r²SCAN+rVV10 run on trigonal Pt7Pd2 [P-31m], (0001) facet, 6.8 Å thick finished: specific surface energy = 2.02 J m⁻²
DFT (PBEsol) run on orthorhombic CaAuMg2Ga [Fmm2] finished: average DOS within approximately ±0.4 eV of the Fermi level = 0.539 states/eV per atom
r2SCAN meta-GGA run on monoclinic Co4PdNi3 [C2/m] finished: average DOS within approximately ±0.4 eV of the Fermi level = 0.955 states/eV per atom, spin polarization near EF = -71.66 %, max. atomic spin moment ms = 2.028 μB
DFT (PBEsol) run on Sc2Sb, (101) film, about 7 Å thick, with Y for the outermost Sc finished: WF = 3.01 eV
r2SCAN meta-GGA run on kaliochalcite (KH3Cu2S2O10), V_O[0] center (site 3 of 4), supercell size: 36 atoms finished: total spin moment per cell = 4 μB, max. atomic spin moment ms = 0.714 μB
r2SCAN meta-GGA run on TiWCo6Al4 [Pmmm] finished: cell volume per atom = 12.1 Å^3/atom
MACE-MPA-0 (machine-learned potential) run on monoclinic SiGe5O12 [Cm] finished: cell volume per atom = 15.2 Å^3/atom
OFR2 run on B8 AlAs, substitutional Br impurity at the As site, on 1 of 24 sublattice sites (remark: doubtful: it includes the strain energy of another functional's geometry) finished: ΔE_sub = -0.58 eV
vdW-DF-cx run on cubic CaMgAl4 [F-43m], Y_Ca center, 1 out of 8 (remark: doubtful) finished: average DOS within approximately ±0.4 eV of the Fermi level = 0.548 states/eV per atom
r2SCAN meta-GGA run on tetragonal Sr2Pd4SnSb3 [P-4m2], V_Pd[0] center (site 1 of 3), 30-atom supercell, referenced to the pure elements finished: formation energy E_f = 1.14 eV
AM05 run on orthorhombic Zr3GeN [Cmcm] finished: average DOS within approximately ±0.4 eV of the Fermi level = 0.481 states/eV per atom
HISS run on orthorhombic CuPSe [Pnma], (001) facet, 8.0 Å thick finished: calculated Eg = 0.00 eV
r²SCAN-L run on rhombohedral LaNiO3 [R-3c] finished: spin polarization near EF = -2.52 %
r2SCAN meta-GGA run on cubic NbVF6 [Fm-3m] (remark: not the ground state) finished: a = 8.043 Å
sX-LDA run on tetragonal SnS2 (tin disulfide) [I-42d], (110) facet, 8.1 Å thick finished: valence band maximum below the vacuum level = 7.23 eV [expt.: SnS2 (P-3m1): ionisation energy 6.44 eV (single crystal, 300 K, slight surface contamination, possible band bending, XPS)]
DFT (PBEsol) run on Al2SSe2 [I41md], Cl substituting for S, 1 in 6 finished: ΔE_sub = 1.15 eV
DFT (PBEsol) run on monoclinic AuAgBiSe3 [P21/m], (010) facet, 8.2 Å thick finished: calculated minimum direct energy gap = 0.864 eV
HSE06 hybrid DFT run on Sr2SbBr, (001) film, about 10 Å thick ({100} on the underlying cubic axes) finished: valence band maximum below the vacuum level = 4.13 eV
HISS run on RuCoNi [C2/m], (100) surface, 20.9 Å film (remark: doubtful: it includes the strain energy of another functional's geometry) finished: specific surface energy = 2.01 J m⁻²
r2SCAN meta-GGA run on monoclinic Mo7WN8 [C2/m] finished: density ρ = 10.04 g/cm³, average nearest-neighbor distance = 2.154 Å, a = 23.35 Å, lattice constant b = 2.846 Å, lattice parameter c = 4.925 Å, angle β between the conventional lattice vectors a and c = 102.2 deg
HSE03 run on monoclinic CaMoSiO5 [C2/c], V_O[0] center (site 3 of 3), supercell size: 32 atoms finished: calculated HOMO-LUMO gap = 0.820 eV, max. atomic spin moment ms = 1.208 μB
HSE06 hybrid DFT run on Mg2HgSe3 [Cc] finished: calculated Eg = 2.19 eV
DFT (PBEsol) run on monoclinic MnPd2Al4 [C2/m] finished: cell volume per atom = 14.8 Å^3/atom
BLYP run on Ir2Rh9Pt [P4/mmm], neutral H interstitial, 48-atom cell, from the pure elements (remark: doubtful: it includes the strain energy of another functional's geometry) finished: formation energy E_f = 0.70 eV